Simulation summary

Calculations on a rhenium-on-molybdenum substitution ($\mathrm{Re_{Mo}}$) in majindeite (Mg$_{2}$Mo$_{3}$O$_{8}$) with r²SCAN with HSE06 band edges (remark: further charges may be stable) yield an emission width at 300 K (hole capture at charge 0) of 0.40 eV.

With r2SCAN meta-GGA, we obtain for a (001)-oriented surface of Ba$_{2}$LaCo$_{2}$TaO$_{8}$ (space group P4/mmm, no. 123) (a half-occupied layer of La termination above 2 O, from the bulk band edges) (remark: The ionisation energy lies outside the usual range, so it may be wrong) an electron affinity of 0.7 eV.

With HSE06 hybrid DFT, we obtain for a (111)-oriented surface of half-Heusler GdPtSb (Gd termination above Pt, from the bulk band edges) an ionization energy of 2.8 eV.

Calculations on Sn on In's site in InAsS3 (space group Cmc21) (in the growth that favours it most) with r²SCAN+rVV10 with HSE06 band edges yield a formation energy with Fermi level in mid gap of 0.30 eV.

Calculations on the (001) surface of PbO2 (space group Pnma) (ending in half a plane of O over Pb, half a plane of O, 2 O, Pb, Pb, 2 O and 2 O) with r2SCAN meta-GGA yield a surface energy of 0.6 J/m².

Calculations on a (001)-oriented surface of Ag$_{2}$FeSnS$_{4}$ (space group I-42m, no. 121) (a half-occupied layer of Ag termination above 2 S, pattern: 2 of 2 that end so) with r2SCAN meta-GGA yield a tensile surface stress averaged over directions of -0.3 N/m.

With r2SCAN meta-GGA, we obtain for a (101)-oriented surface of FeCoSn$_{2}$ (space group P2/m, no. 10) (a half-occupied layer of Sn termination above a half-occupied layer of Fe, a half-occupied layer of Sn and 2 Sn) a tensile surface stress averaged over directions of 1.5 N/m.

With r²SCAN+rVV10, we obtain for a (001)-oriented surface of Ag$_{2}$CdSnS$_{4}$ (space group I-42m, no. 121) (a half-occupied layer of Ag termination above 2 S) an outer atoms move out from slab middle (Ag) of -1.20 Å.

With r2SCAN meta-GGA, we obtain for the (0001) surface of V5Ge3 (space group P63/mcm) (ending in half a plane of V over V3Ge3) a surface energy of 1.7 J/m².

Calculations on a holmium-on-calcium substitution ($\mathrm{Ho_{Ca}}$) in paralstonite BaCa(CO$_{3}$)$_{2}$ (optimal growth conditions for forming the defect) with r²SCAN with HSE06 band edges yield a formation energy with Fermi level at valence band top (charge +1) of -2.69 eV, a formation energy with Fermi level at valence band top (charge 0) of 2.13 eV and a formation energy with Fermi level at valence band top (charge -1) of 5.50 eV.

With r2SCAN meta-GGA, we obtain for the random-alloy phase of NiFe$_{0.5}$Pt$_{0.5}$ (space group P4/mmm, no. 123) a volume of 12 Å³ per atom.

Calculations on a (001)-oriented surface of monoclinic CaGa$_{2}$O$_{4}$ (2 O termination above O, O, Ga, Ga, CaGa and Ga) with r2SCAN meta-GGA yield a surface energy of 1.5 J/m².